Simulation summary

- 3R-MoS2 (R3m), Ga on Mo's site, in the growth that favours it most, with chemical potentials relative to the elements of -2.04 eV for Ga and -2.97 eV for Mo: r2SCAN+rVV10 with HSE06 band edges (remark: an unsure finite-size correction; not checked against measurements) ΔEf(q = -3) with the Fermi energy at the VBM 6.46 eV
- tetragonal HfO₂, silicon incorporated on the oxygen sublattice, growth conditions chosen to minimise the dopant's formation energy, chemical potentials of 0 eV (Si) and -4.77 eV (O) referenced to the elements: r2SCAN with HSE06 band edges (remark: an unsure finite-size correction; not checked against measurements) ΔEf(q = +6) with the Fermi energy at the VBM -21.62 eV, formation energy for EF in the middle of the band gap -2.52 eV
- zinc blende GaSb, boron interstitial defect, best-case growth conditions for incorporation, μ_B = 0 eV with the elemental standard state as zero: r2SCAN+rVV10 with HSE06 band edges (remark: an unsure finite-size correction; a lower state may be missing; not checked against measurements) ΔEf(q = -1) with the Fermi energy at the VBM 4.35 eV
- 2H-MoSe₂ (P6₃/mmc, no. 194), ruthenium incorporated on the molybdenum sublattice, growth conditions chosen to minimise the dopant's formation energy, chemical potentials of -1.64 eV (Ru) and -2.27 eV (Mo) referenced to the elements: r2SCAN+rVV10 with HSE06 band edges (remark: the defect may not keep this charge in a larger cell; not checked against measurements) ΔEf(q = -2) with the Fermi energy at the VBM 4.78 eV